Simulation summary

Formula; Functional; Remark; Result
CaZrO3/BaTiO3 heterojunction (substrate: KTaO3(001)); a dielectric-dependent hybrid+SOC; this method failed a lab check: barrier for electrons; electron barrier from the first layer into the second -2.164 eV
C54-type TiSi2(010)/W(110) interface; r²SCAN+rVV10; this method failed its lab check; "work of separation 4.24 J/m²; work of adhesion (at most twice the metal's surface energy) 4.24 J/m²; contact angle 85 degrees"
Al2Ge2O7(100) on top of Lu2SiO5(11-1); r²SCAN+rVV10; -; "work of separation 1.39 J/m²; shortest distance across 1.73 Å; interface dipole 1.14 eV"
cubic CdSe(110) on top of SiO2(100) (P4_12_12); r²SCAN+rVV10; -; shortest distance across 2.12 Å
amorphous SiO2/predominantly crystalline HfO2 with an oxide layer of 75% lanthanum and 25% technetium; r²SCAN with HSE06's opening; a learned potential made the glass; calculated slab gap 2.055 eV
NiAl(111) on top of Bi4Ge3O12(110); r²SCAN+rVV10; -; "shortest distance across 1.74 Å; interface dipole 0.17 eV"
TiO2(112) (I4_1/amd) on PtP2(110); r²SCAN+rVV10 with HSE06 band edges; -; "valence offset (film less substrate) -2.66 eV; conduction offset (film less substrate) -0.82 eV"
4H-SiC(0001)–ZrGa2 interface; r²SCAN; -; interface energy 2.08 J/m²